{"formula": "surface step HCOOH* → HCO* + OH* on Ir (211) precovered by 1.6 (EtCp) per nm²", "case": "supercell area of 1.82 nm²", "xc": "harmonic transition-state theory on rev-vdW-DF2", "remark": "this method missed its lab check on clean surfaces' barriers", "log10(k1/s⁻¹), forward step, T = 200 °C": 6.8, "log10(k1/s⁻¹), forward step, T = 300 °C": 7.8, "log10(k1/s⁻¹), forward step, T = 400 °C": 8.5, "log10 of the site-normalized backward rate constant in s⁻¹ at unit coverages, 300 °C": 0.4}
{"formula": "free-standing (101) slab of tetragonal (P42/nmc) Hf0.5Zr0.5O2 with 6 cation layers", "case": "hkl for a, b, c = 3.6, 3.6, 5.2 Å, Hf and Zr on alternating planes, no adsorbates, 2 Ga_Hf and 1 V_O in each 45 Å² surface cell, dopants in the first subsurface cation layer", "xc": "r2SCAN+rVV10", "remark": "not checked against measurements; the doped film is only metastable", "mean bond-vector displacement upon doping in cation plane 1 from the face nearest the dopants [Å]": 0.59, "mean bond-vector displacement upon doping in cation plane 2 from the face nearest the dopants [Å]": 0.54, "mean bond-vector displacement upon doping in cation plane 3 from the face nearest the dopants [Å]": 0.13, "mean bond-vector displacement upon doping in cation plane 4 from the face nearest the dopants [Å]": 0.03, "mean bond-vector displacement upon doping in cation plane 5 from the face nearest the dopants [Å]": 0.01, "mean bond-vector displacement upon doping in cation plane 6 from the face nearest the dopants [Å]": 0.01}
{"formula": "Cl loss from Al(CH3)2Cl* to give Al(CH3)2* and Cl* on the Al-terminated (110) facet of Al3Ti already carrying 6.4 I adatoms per nm²", "case": "supercell area of 1.4 nm²", "xc": "RPBE//rev-vdW-DF2", "remark": "the layer has a lower arrangement that the search missed; the saddle has no imaginary mode on a rigid slab; the surface itself rearranges; counts from the reactant's rearranged layer; the top may be too high, as its layer is in a higher form than the reactant's; it binds differently on the clean surface; the clean surface's value is doubtful", "change in transition-state energy from the clean surface, with both energies relative to the gas [eV]": 1.75}
{"formula": "monoclinic ZrO2", "sg": "P21/c", "case": "F on O's site next to F on O's site, charge +1, spin 1/2, on the O site with 3 Zr at a mean 2.09 Å and the O site with 3 Zr at a mean 2.09 Å, about C1 symmetry, nucleus: Zr with 7 O at 2.07 to 2.27 Å, 3.28 Å from the atom with the most spin", "xc": "r2SCAN on HSE06 geometries", "remark": "hardly checked against measurements for such a metal; the orbital term is left out, and may be large; the isotropic part lacks core polarization; in a test radical the isotropic part was over 25% off the all-electron value", "axial hyperfine parameter b of ⁹¹Zr (defined by A∥ = a + 2b) [MHz]": -4.35}
{"formula": "perovskite SrZrO3 with 1 Al for Zr and 1 interstitial H in 8 formula units", "case": "lowest arrangement found, stress-free, space group P1, pseudocubic axes a ≤ b ≤ c", "xc": "LDA", "remark": "the same calculation in PBEsol on the r2SCAN+rVV10 structure missed its lab check", "electronic dielectric constant along a": 4.61, "electronic dielectric constant ε∞ along b": 4.43, "electronic (ion-clamped) permittivity along c": 4.59}
{"formula": "tetragonal MgF2", "case": "Au atom occupying a Mg lattice site", "xc": "DD-RSH-CAM", "distance between Au and its nearest neighbor F in the +2 charge state [Å]": 1.87, "off-center displacement of Au (charge state +2) [Å]": 0.01, "distance between Au and its nearest neighbor F in the +1 charge state [Å]": 2.05, "off-center displacement of Au (charge state +1) [Å]": 0.00, "distance between Au and its nearest neighbor F in the 0 charge state [Å]": 2.09, "off-center displacement of Au (charge state 0) [Å]": 0.00}
{"formula": "sapphire (Al2O3)", "case": "Cu interstitial, M_tot = 1 μ_B at q = +2, M_tot = 0 μ_B at q = +1", "xc": "r2SCAN", "remark": "such energies were too low in their lab check", "vertical optical emission energy, conduction band to defect, charge +2 before capture [eV]": 3.66, "vertical photoionisation energy for electron release from charge state +1 [eV]": 6.39, "vertical photoluminescence energy for hole capture at charge +1 [eV]": 0.76, "vertical photoionization energy for hole emission from charge state +2 [eV]": 3.49}
{"formula": "GaP (110) surface, otherwise clean", "case": "reaction C2H5* → H* + C2H4(g) (β-hydride elimination; the group's β H atom goes to a surface P atom that is bonded to its site) at two bonded surface atoms (Ga-C2H5 and bare P), 1.25 nm² supercell", "xc": "r2SCAN+rVV10", "TS distance between the H and P atoms that become bonded [Å]": 1.55, "transition-state interatomic distance of the C–H bond broken in the reaction [Å]": 1.67, "TS bond length of the shorter of the two Ga–C bonds that are cleaved [Å]": 2.05, "R(Ga-C) in the transition-state geometry, longer of the two bonds broken [Å]": 2.85, "lower bound on the TS imaginary frequency [1/cm]": 858}
{"formula": "bare (0001)-oriented β-Si3N4 surface", "case": "band of the rock of CH3 bonded to N (mixed with the antisymmetric N-C stretch of CH3 bonded to N; the 3rd highest in wavenumber of 3 such; one mode per cell) at the reacting site after the step SiMe3(NMe2) → SiMe3* + NMe2*, 1.5 nm² surface cell", "xc": "r2SCAN+rVV10", "remark": "the product may have lower forms", "relative contribution of the named vibration to the band [%]": 67}
{"formula": "monoclinic HfO2", "sg": "P21/c", "case": "Ba on Hf's site next to W on Hf's site, charge +1, spin 1/2, about C1 symmetry, nucleus: Hf with 8 O at 2.02 to 2.88 Å, 2.17 Å from the atom with the most spin", "xc": "DD-PBE0 on HSE06 geometries", "remark": "a lower, rearranged state exists", "integrated spin magnetization in the atom's Voronoi volume [electrons]": -0.007}
{"formula": "rhombohedral LaAlO3", "sg": "R-3c", "case": "Br migration by the interstitial mechanism, path: the lowest for long-range travel, charge +1", "xc": "PBEsol", "remark": "rough, as the host's stress is far from linear; a rival form or path lies close; an unconfirmed saddle; depends on the cell's size; not checked against measurements", "migration volume ΔVm = ∂Em/∂P [Å³]": -0.5, "biaxial strain sensitivity of the activation energy for migration, (001) plane, tension positive [meV/%]": 194, "min. dE_m/dε over orientations (uniaxial stress ∥ [100], tensile ε > 0) [meV/%]": -74, "highest change in migration barrier per unit tensile strain over all orientations, uniaxial stress along [100] [meV/%]": 92}
{"formula": "pristine Rh(111) slab", "case": "band of the C-C stretch of CH bonded to two C and Rh (mixed with the bend of CH bonded to two C and Rh; skeletal bend at CH bonded to two C and Rh; the 3rd highest in wavenumber of 3 such; one mode per cell) at the reacting site after the step RuCp2 → Ru(C5H5)* + C5H5*, 1.0 nm² surface cell", "xc": "PBEsol", "remark": "not checked against measurements; the product may have lower forms", "surface-normal component of the infrared intensity per cell [km/mol]": 0.0}
{"formula": "amorphous In-Ga-Zn oxide (In:Ga:Zn = 1:4:1)", "case": "Ga atom (with a share of the trapped electrons; neighbours O at 1.83, 1.90 and 1.91 Å; nearest metal In at 2.64 Å; 1.48 Å from the defect) at an O vacancy (charge 0; the missing O was bonded to 1 In, 1 Ga and 1 Zn; nearest metals Ga at 1.5 Å, In at 1.8 Å, Zn at 2.5 Å, Ga at 3.3 Å and Ga at 3.5 Å)", "xc": "r2SCAN ΔSCF", "remark": "not checked against measurements; a learned potential made the glass", "core-electron binding energy shift ΔCEBE of Ga 2p from the Ga mean in the defect-free film [eV]": -0.74}
{"formula": "single Ru atom adsorbed on the Pt(111) surface at 1/4 ML N coverage", "xc": "PBEsol", "remark": "the same calculation in r2SCAN+rVV10 missed its lab check on metal adatoms; the adatom is metastable, as it's lower once it enters or rearranges the surface; the added element's arrangement is assumed", "atomic adsorption energy with respect to the isolated atom (negative means binding) [eV]": -5.646}
{"formula": "W5 cluster adsorbed on clean IrO2(110)", "xc": "r2SCAN+rVV10", "remark": "the thin slab distorts; this method missed its lab check; reactions weren't searched for, so a lower one may exist", "relative energy of the surface-bond-cleaving geometry versus the lowest-lying intact geometry [eV]": -3.80}
{"formula": "Bi at the Σ19 (116)[1-10] symmetric tilt grain boundary in bcc Mo", "case": "substitutional at the most compressed Mo site, one solute per 0.61 nm²", "xc": "r2SCAN", "remark": "this method missed its lab check", "E_seg vs. substitutional solute in bulk Mo (E_seg < 0: segregation favored) [eV]": -0.60}
{"formula": "2H-AlN", "case": "complex of a Ga atom occupying an Al lattice site and a Si atom occupying an Al lattice site, charge -1, Cs symmetry, local vibrational mode: the only one, mainly a stretch of N-Si", "xc": "r2SCAN", "modal KE fraction (N neighbour, 1.68 Å from defect Si)": 0.70, "mode kinetic energy fraction on the defect Si": 0.20, "inclination to the c axis of the motion of the silicon atom in the defect [degrees]": 12}
{"formula": "a-InGaZnO4 terminated by OH at an areal density of 6.9 nm⁻²", "case": "band of the bend of OH bonded to Ga (the lower in wavenumber of 2 such; one mode per cell) at the reacting site before the step O-H* + TiCl4 → O-TiCl3* + HCl, 1.2 nm² surface cell", "xc": "PBEsol", "remark": "not checked against measurements; one small patch, and a learned potential made the glass", "surface-normal component of the infrared intensity per cell [km/mol]": 22}
{"formula": "nonpolar layered hexagonal Al0.67Sc0.33N with its layers held flat and hafnium substituting for 8.33% of the cations and carbon for 8.33% of the anions", "case": "fully relaxed, single Al28Sc16Hf4C4N44 SQS", "xc": "r2SCAN+rVV10", "effective coordination of N atoms": 4.4, "mean bond length at N sites [Å]": 2.035, "effective coordination of C atoms": 4.8, "mean bond length at C sites [Å]": 2.069}
{"formula": "β-Ga2O3", "sg": "C2/m", "case": "complex of a Li atom occupying a Ga lattice site and a H interstitial, Ga sublattice position coordinated by 4 O atoms, mean separation 1.84 Å, total spin magnetization 2 μB (charge state +1), 1 μB (charge state 0)", "xc": "DD-r2SCAN", "remark": "the host also self-traps holes; such barriers missed their lab check, and real ones can be far lower", "Marcus hole-capture barrier, q = 0 [eV]": 0.04}
{"formula": "clean (001)-oriented slab of monoclinic WO3", "case": "etch step *W + *OH + HF(g) → *W-F + H2O(g) (HF turning OH into H2O; once the site has reacted with 1 HF), 1.08 nm² supercell", "xc": "r2SCAN+rVV10", "transition-state Bader charge of the reacting O atom [e]": -1.20, "transition-state Bader charge of the reacting F atom [e]": -0.74, "transition-state Bader charge of the reacting H atom [e]": 0.70}
{"formula": "alpha-GeSe", "case": "Cd atom occupying a Ge lattice site", "xc": "DD-RSH-CAM", "remark": "a charge may not be stable", "(0/1-) defect level above the top of the valence band [eV]": 1.14, "(0/1-) defect level below the bottom of the conduction band [eV]": 0.17, "(1-/2-) defect level above the top of the valence band [eV]": 1.23, "(1-/2-) defect level below the bottom of the conduction band [eV]": 0.07}
{"formula": "reaction Ni(CH2CHCH2)(Cp)* → Ni(cyclo[CCHCHCHCH])(CH2CHCH2)* + H* on Ni-terminated δ-Ni2Si(100) (axes b < a < c) precovered with 5.7 CH3 per nm²", "case": "supercell area of 1.05 nm²", "xc": "rev-vdW-DF2", "remark": "this method missed its lab check on clean surfaces' barriers; the layer rearranges into a higher form than its reference, and a lower one may exist; the barrier may be too low, as DFT didn't follow the whole path; it binds differently on the clean surface", "change in transition-state energy from the clean surface, with both energies relative to the gas [eV]": 1.76}
{"formula": "zinc-blende InAs", "sg": "F-43m", "case": "Mo on In's site, charge +1, 2 unpaired electrons, no free-carrier scattering, 1e20 defects/cm³", "xc": "PBEsol (partly with r2SCAN force constants) + T-matrix and Boltzmann transport", "remark": "the same calculation in r2SCAN missed its lab check on dopants that give free carriers; leaves out scattering by the defect's spin or reorientation; the host's gap nearly or wholly closes in this functional", "κ_lat at 300 K with the defects modeled as pure mass disorder [W/(m K)]": 20.3}
{"formula": "a-In-Zn-O (cation ratio In:Zn = 1:1)", "case": "Zn atom (bonded to 3 O and 1 H; to 4 O without the defect; 1.65 Å from the defect) at interstitial H (charge -1; as H on metal; nearest metals Zn at 1.6 Å, Zn at 1.7 Å, In at 3.3 Å, Zn at 3.5 Å and In at 3.6 Å)", "xc": "r2SCAN", "remark": "such values missed their lab check; a learned potential made the glass; usually not the lowest form at this charge", "⁶⁷Zn NMR quadrupolar coupling parameter C_Q [MHz]": -17.9, "quadrupolar asymmetry parameter ηQ": 0.85}
{"formula": "GaSb-I", "case": "antisite Sb on the Ga sublattice, M_tot = 1 μ_B at q = +1, M_tot = 0 μ_B at q = 0", "xc": "DD-r2SCAN + one-dimensional multiphonon theory with HSE06 coupling", "remark": "such values missed their lab check badly, and real capture can be far faster", "direct NMP electron capture cross section, 300 K, charge state +1 [cm²]": 3.3e-14}
{"formula": "(Zn, Ti) co-doped layered hexagonal Al0.67Sc0.33N with 2.08% Zn and 2.08% Ti on the cation sites, layers held flat", "case": "fully relaxed, single Al30Sc16TiZnN48 SQS", "xc": "r2SCAN+rVV10", "remark": "not checked against measurements", "energy relative to the wurtzite phase [meV per formula unit]": 63.7}
{"formula": "cleavage of the Al–As bond by HCl in water for the Al(OH)2(H2O)-AsH2 cluster model of AlAs", "case": "with 3 extra explicit solvent waters and 1 molar etchant (already assembled), an alternative to the lowest-lying pathway found, new ligand first attaches to the metal center", "xc": "PBE0-D3(BJ)/SMD//B3LYP-D4", "remark": "this method missed its lab check; the metal has fewer neighbors than in many solids, so may react far more easily than its film; the metal may hold too few waters; ωB97M-V's barriers on metals are below measured ones", "Gibbs free energy of activation ΔG‡ at 25 °C for the greatest climb from the reactants or any previously reached minimum [kJ/mol]": 44.9}
{"formula": "dissociation of adsorbed ZrF3 into ZrF2* and F* on Al-terminated ZrAl3(110) (D0₂₃ structure)", "xc": "optB88-vdW//rev-vdW-DF2", "remark": "this method puts whole depositions too far uphill", "surface reaction energy ΔE, each adsorbate in its own cell [eV]": 0.00}
{"formula": "migration of silicon in the plane of the coincidence interface between Al(111) and the Ti-terminated (111) face of TiN", "case": "13:12 heterointerface supercell, azimuthal angle 16.1°, misfit strain of -1.7% and -1.7% accommodated in TiN", "xc": "PBEsol", "remark": "the same calculation in r2SCAN missed its lab check; an idealized interface", "Em(Si_Al–V_Al) along [-101] [eV]": 0.83, "Em(Si_Al–V_Al) along [1-21] [eV]": 0.83}
{"formula": "pristine (110) face of RuO2", "case": "ordered monolayer of the sulfonic acid C8H18O3S (R-SO3H → RSO3* + H*, R = octyl, H* on a surface anion), molecular coverage 5.1 nm⁻², 2 per periodic cell", "xc": "rev-vdW-DF2", "remark": "not checked against measurements; r2SCAN+rVV10's magnetism here may be an artefact; not every molecule is bonded to the surface; protons moved, so the layer isn't quite the equation's product; without spin, though the layer may be magnetic", "reaction energy per molecule relative to the uncoated surface and gas-phase molecules (negative = favorable) [eV]": -2.52, "energy change per unit area on reaction of the gas with the uncoated surface (negative if energy is released) [eV/nm²]": -12.9}
{"formula": "the aqueous oxidation of the Ge-Si bond of Ge(OH)F2-SiH3 (a cluster model of SiGe) by H2O2", "case": "3 further explicit waters, etchant at 1 mol/L, multistep oxidation", "xc": "ωB97M-V/SMD//B3LYP-D4", "remark": "this method missed its lab check; no saddle was found, so a constrained structure stands in for it", "Gibbs energy of the first transition state relative to the separated reactants (Si-O forms, Ge-Si breaks and H transfer, 25 °C) [kJ/mol]": 34.8}